Simulation summary

1. AlCoCu, (100)-oriented film, t ≈ 7 Å, outermost Al atoms replaced with Ti: vdW-DF electron work function 3.62 eV
2. MoS4W in Cm, ultrathin sheet, 2L: PBE+D3(BJ) (remark: doubtful) E_vac − E_VBM 5.35 eV
3. CdS(10-10) surface in P6_3/mmc, d_slab = 13.2 Å: HSE06@PBE E_vac − E_VBM 6.31 eV [observed: CdS (P63mc): ionisation energy = 7.21 eV]
4. Ga3Zr(100) surface in I4/mmm, d_slab = 7.8 Å: SevenNet-l3i5 (machine-learned potential) surface energy per unit area 1.22 J/m2
5. LiNaO6Ta2 in R3, neutral Na vacancy defect, 40-site supercell: r2SCAN meta-GGA total magnetic moment per cell 1 μB, maximum atom-resolved spin moment 0.086 μB
6. AlAs2B(11-20) surface in R3m, d_slab = 16.7 Å: r2SCAN meta-GGA (remark: doubtful: it includes the strain energy of another functional's geometry) surface energy per unit area 0.59 J/m2
7. Cd5HgS6 in Pm: DFT (PBEsol) lattice constant a 7.152 angstrom, b lattice parameter 4.133 angstrom, unit cell dimension c 10.12 angstrom
8. Ba4SO3 in Pm-3m: DFT (PBEsol) (remark: doubtful: the cell and its end members may not have kept one structure) enthalpy of mixing ΔH_mix from the Fm-3m end members BaO and BaS 192.9 meV atom⁻¹